transition-state theory on r2SCAN+rVV10 gives the reaction W-O + H2 → W-H + H-O of one molecule with one W-O bond in amorphous WO3 (at one 1.7 Å bond picked for a low product, with the attacked W bonded to 4 O, and the leaving O to 1 W) (remark: not checked against measurements; a learned potential made the glass; its cells are open ones, with large voids; the search is unsure in glasses with a metal; reducing the cations instead may be far more favourable; the attacked bond doesn't fully break; no tunnelling or back reaction) a log₁₀ of the elementary-step rate constant in s⁻¹ once the molecule has reached the bond, at 400 °C of 0.8, a log10 of the reaction rate per bond in s⁻¹ at 400 °C, in equilibrium with the gas at 1 bar of -3.4, a log₁₀ of the elementary-step rate constant in s⁻¹ once the molecule has reached the bond, at 900 °C of 5.1 and a log10 of the reaction rate per bond in s⁻¹ at 900 °C, in equilibrium with the gas at 1 bar of 1.0. BEEF-vdW on rescaled rev-vdW-DF2 geometries predicts that substitutional Rh at the Nb site 0.7 Å below the Si-terminated NbSi2(10-12) surface (remark: the same calculation in rev-vdW-DF2 missed its lab check on pure metals) has an energy to replace one niobium atom with rhodium using the elemental solids as reservoirs of -0.36 eV and an E_seg (vs. equivalent site 4.1 Å deep, negative when this site is preferred) of -1.22 eV. DFT (r2SCAN) predicts that an O atom (bonded to 1 In and 3 Zn; 3.21 Å from the defect) at an O vacancy (charge 0; the missing O was bonded to 2 In and 2 Zn; nearest metals In at 1.6 Å, Zn at 1.8 Å, In at 2.3 Å, Zn at 2.5 Å and Zn at 3.4 Å) in amorphous mixed oxide of indium, gallium and zinc in the atomic proportions 2:1:3 (remark: not checked against measurements; a learned potential made the glass; with the core hole its sign may differ) has a ΔE_B(O 1s, initial state) with respect to the pristine-film O average of -0.34 eV and an initial-state ΔBE(O 1s) vs. the same atom without the defect of 0.07 eV. a mean-field microkinetic model on optB88-vdW//rev-vdW-DF2 (worse than guessing on published processes) gives thermal ALD of Ir on Ir(211) from Ir(CH2CHCHCH2)Cp, then O2, then H2 (doses: 10 Pa for 2 s then 100 Pa for 10 s then 100 Pa for 10 s, with 5 s purges) (remark: this model missed its lab check; every site acts as a step edge in the model; the precursor already loosens a ligand as it lands; the model has no sink for the precursor's carbon, so any that stays limits growth; self-limited growth) a net growth per cycle (GPC) of Ir at 200 °C of 4.5 atoms/nm² and a net growth per cycle (GPC) of Ir at 300 °C of 24 atoms/nm². DFT (r2SCAN) gives an O vacancy with added 2 H near the interface of HfO2/SiO2 on Si(001) (model 2) (at a depth of 0.0 Å in Si, measured from interface 1 between its upper (001) face and SiO2) (remark: one site in one model; shallow levels aren't counted) a Fermi-level-independent charge state within the band gap of Si of 0.00 e. HSE06 on r2SCAN geometries gives an O atom (bonded to 1 In and 2 Ga; to 2 In and 2 Ga without the defect; 2.78 Å from the defect) at an O vacancy with one H 3.3 Å away (charge -1; as H on metal; the missing O was bonded to 1 In and 2 Ga; the metals nearest to the vacant site are In at 1.5 Å, Ga at 1.7 Å, Ga at 2.7 Å, Ga at 3.5 Å and In at 3.7 Å) in amorphous In-Ga-O with In:Ga = 1:1 (remark: such values missed their lab check; a learned potential made the glass; metals trap two of the electrons, and in HSE06 such forms are almost never as stable as charge +1) an oxygen-17 quadrupolar coupling C_Q of 6.38 MHz. DFT (r2SCAN) predicts that a Sn substitutional on Y in cubic Y2O3 (#206) (Y site, CN = 6 (O), d_avg = 2.28 Å, M = 1 μB (q = -2), 0 μB (q = -3)) (remark: one charge is never the lowest (negative U); such values missed their lab check) has a relaxation energy in charge state -2, from the equilibrium geometry of charge state -3 of 0.85 eV, a S (q = -2, from the q = -3 geometry) of 22, a ħΩ (charge -2, -2/-3 configuration coordinate) of 30 meV, a relaxation energy in charge state -3, from the equilibrium geometry of charge state -2 of 0.83 eV, a S (q = -3, from the q = -2 geometry) of 22 and a ħΩ (charge -3, -2/-3 configuration coordinate) of 30 meV. hybrid DFT (HSE06) gives near-interface trivalent silicon (two Si back bonds, one O back bond), HfO2 on Si(001) (0.6 Å into the Si from interface 2, the lower (001) face of Si against HfO2, total charge 0, reaction: Si• + H2O → Si-OH + H) (remark: one path at one site in one model; the released atom ends up bonded, not free; an end point may not be fully relaxed; more than one step, with one saddle converged; not checked against measurements) a reverse activation energy of 1.34 eV. DFT (r2SCAN) predicts that an O atom (bonded to 3 Ga; 3.56 Å from the defect) at an O vacancy (charge 0; the missing O was bonded to 3 Ga; nearest metals Ga at 1.4 Å, Ga at 1.6 Å, Ga at 2.0 Å, Zn at 3.4 Å and Ga at 3.5 Å) in amorphous Ga-Zn-O with Ga:Zn = 2:1 (remark: such values missed their lab check; a learned potential made the glass) has an oxygen-17 quadrupolar coupling C_Q of 3.73 MHz and an EFG tensor asymmetry of 0.14. DFT (r2SCAN) predicts that Zn on Ga's site next to interstitial H in beta-Ga2O3 (C2/m) (in its lowest form at each charge) (remark: not checked against measurements) has a lowest eigenvalue of the elastic dipole tensor in charge state 0 (positive for lattice expansion) of 4.1 eV, an intermediate principal elastic dipole component, charge 0 (sign convention: positive = expansive) of 5.1 eV and a largest eigenvalue of the defect force-dipole tensor at charge 0 (positive when the defect expands the lattice) of 7.2 eV. r2SCAN ΔSCF on r2SCAN+rVV10 geometries gives a Si atom (bonded to 3 Cl and Si, and to N of the surface) of intact adsorbed Si2Cl6 on clean GaN(10-10) slab (at a coverage of 1.01/nm²) (remark: its lab check passed, but had no case like this; partly dissociated, with a bond stretched by over 18%; at best metastable, as a reacted form is lower) a binding energy E_b of the silicon 2p3/2 level with respect to the vacuum level of the surface without adsorbates (calibrated to one measured line) of 107.76 eV. PBEsol on r2SCAN+rVV10 geometries gives a shorted capacitor of wurtzite Al0.67Sc0.33N (0001) on Pt(111) and under Pd(111) (8 cation planes thick, ordered alloy with zigzag chains of the rarer cation, fcc Pt and fcc Pd strained to fit the film, abrupt single-domain model, polarized toward the top interface) (remark: the same calculation in HSE06 missed its lab check) an electron injection barrier at the electrode from which the polarization points away of 1.51 eV, a Schottky barrier for electrons Φ_Bn (P toward the contact) of 1.50 eV, a Φ_p (P pointing away from the interface) of 1.27 eV and a hole Schottky barrier height with polarization pointing toward the interface of 1.28 eV. RPBE on r2SCAN geometries predicts that a Bi substitutional on Nb in NbAl3 (#139) (element-rich limits at μ_i = μ_i(pure element) or where a vacancy formation energy reaches zero, other compounds neglected) (remark: not checked against measurements) has a dissolution energy of Bi from bulk Bi (Nb-rich) of 5.52 eV and a dissolution energy of Bi from bulk Bi (Al-rich) of 3.85 eV. DD-r2SCAN predicts that a Ni substitutional on Zn in zinc-blende ZnS (#216) (lowest formation energy configuration for each q) (remark: not checked against measurements) has a lowest eigenvalue of the elastic dipole tensor in charge state 0 (positive for lattice expansion) of -1.4 eV, an intermediate principal elastic dipole component, charge 0 (sign convention: positive = expansive) of -1.4 eV and a largest eigenvalue of the defect force-dipole tensor at charge 0 (positive when the defect expands the lattice) of 1.0 eV. r2SCAN on HSE06 geometries predicts that Au on Si's site in 4H-SiC (P63mc) (4H polytype, charge -2, spin 1/2, on the hexagonal site of Si, about Cs symmetry, nucleus: C with 4 Si at 1.87 to 1.90 Å, 4.79 Å from the atom with the most spin, mean of 4 alike) has an atomic spin population (Voronoi partitioning) of 0.011 electrons. r2SCAN on r2SCAN+rVV10 geometries predicts that intact adsorbed PCl3 on uncovered (0001) face of ruthenium (at a coverage of 0.99/nm²) (remark: at best metastable, as a reacted form is lower) has a work function Φ of the adsorbate/substrate system of 4.76 eV. ωB97M-V/C-PCM//B3LYP-D4 gives aqueous Si-Si bond cleavage of Si(OH)2-Si by HF2⁻ plus NH4⁺, ten-atom silicon cage capped with H, edge site, as on the (100) face (cluster model) (associative route in 1 M pre-associated etchant with 3 extra explicit solvent waters) (remark: this method missed its lab check) a ΔG(separated reactants → reactant complex) at 25 °C of 9.0 kJ/mol, a first transition-state free energy referenced to the reactants at infinite separation (silicon–fluorine bond formation, 25 °C) of 57.8 kJ/mol, a G(first intermediate, adduct) − G(separated reactants) at 25 °C of 41.8 kJ/mol, a free energy of the second transition state (Si–Si bond breaking) with respect to the isolated reactants at 25 °C of 42.9 kJ/mol, a ΔG of the second intermediate vs. separated reactants (bond broken, new group bound to the center, 25 °C) of 31.6 kJ/mol and a ΔG‡ of TS3 (step with 3 H transfers) with respect to the separated reactants at 25 °C of 39.1 kJ/mol. DFT (r2SCAN) gives an In atom (with a share of the trapped electrons; neighbours O at 2.13, 2.29 and 2.35 Å; nearest metal Zn at 2.95 Å; 1.5 Å from the defect) at an O vacancy (charge 0; the missing O was bonded to 2 In and 2 Zn; nearest metals In at 1.5 Å, Zn at 2.0 Å, In at 2.5 Å, Zn at 2.5 Å and Zn at 3.3 Å) in amorphous In-Zn-O with In:Zn = 1:5 (remark: such values missed their lab check, which had only other elements; a learned potential made the glass; includes a lasting rearrangement of the glass) a ¹¹⁵In NMR quadrupolar coupling parameter C_Q of -345 MHz and an EFG tensor asymmetry of 0.41. rev-vdW-DF2 on r2SCAN+rVV10 geometries predicts that the reaction Si-O + H2O → Si-OH + H-O of one molecule with one Si-O bond in TiSi2O6 (amorphous) (local environment of one typical 1.61 Å bond: 4 O around the attacked Si, 1 Si and 1 Ti around the departing O, with a 139° bond angle at the latter) (remark: not checked against measurements; a learned potential made the glass; other bonds change too; the search is unsure in glasses with a metal; counted from a lower form of the glass) has an energy of the unreacted molecule adjacent to the bond vs. the isolated molecule and guest-free glass of -0.47 eV. r2SCAN+rVV10 with PBEsol's Born charges and ε∞ gives the 8-formula-unit BaTiO3 perovskite supercell with 2 La substituted for Ba and 2 Ga for Ti (1 SQS, σ = 0, Cm, a_pc ≤ b_pc ≤ c_pc, monodomain, 0 K, clamped lattice) (remark: this method missed its lab check; seems to include a switch that may be irreversible; the cell is polar, so this may be a frozen ferroelectric's response) a dielectric constant along a between fields of ±1 MV/cm of 183, a polarization change ΔP along a under 1 MV/cm applied in the dielectrically stiffer sense of 9.49 μC cm⁻², an energy storage density at 1 MV/cm along the a axis, in the stiffer sense of 3.86 J/cm³, an electric-field-induced polarisation at 1 MV/cm along the softer of the ±a directions of 22.76 μC cm⁻² and a dielectric energy density under 1 MV/cm applied in the more polarizable sense along a of 3.80 J/cm³. DFT (PBEsol) gives the band of the O-H stretch of hydrogen-bonded OH bonded to two Al and Hf (the higher in wavenumber of 2 such; one mode per cell) at the reacting site after the step O-H* + Hf(OMe)4 → O-Hf(OMe)3* + MeOH on hydroxylated α-Al2O3(0001) (15.3 bridging OH/nm²) (simulation cell of 1.4 nm²) (remark: not checked against measurements; the product may have lower forms) an out-of-plane IR intensity per cell of 1.6 km/mol. rev-vdW-DF2 gives an ordered monolayer of the carboxylic acid C9H18O2 (R-COOH → RCOO* + ½ H2, R = octyl) on bare WC(0001), ending in W (coverage 5.47 molecules nm⁻², 2 per surface cell) a count of tail torsion angles in the gauche state of 0 per cell, an average number of bonds formed with the substrate of 2 per molecule and an average adsorbate–substrate bond length d(O–W) of 2.12 Å. HSE06//r2SCAN+rVV10 gives β-Si3N4(0001) with 6.0 OH and 6.0 NH per nm², after adsorbing 2.7 HF per nm² (1.50 nm² cell) (remark: a rebuilt layer, which a real surface needn't reach; the starting surface has a lower form) an E_HOMO of the slab's top half (vs. vacuum level) of -6.08 eV and a conduction band edge of the slab's upper half on the absolute (vacuum) scale of -0.83 eV. rev-vdW-DF2 gives outward O diffusion at W(100) (1.2 O atoms/nm², from the most stable subsurface site within 2.15 Å of the surface to the most stable surface site) (remark: this method missed its lab check) an overall electronic energy barrier (w/o ZPVE) of 0.69 eV, a change in the energy barrier on including zero-point energy of 0.02 eV and a preexponential factor A at 300 °C of 2.4e+12 s⁻¹.